First-principles data

Formula & Space group & Functional & Remark & Energy of mixing ΔE_mix (reference states: Ga2AlP2As and Ga2AlP2Sb, both in space group I4/mmm) [meV/atom] \\
\hline
Al2 As1 Ga4 P4 Sb1 & #65 & GGA-PBEsol & doubtful: the cell and its end members may not have kept one structure & 8.166 \\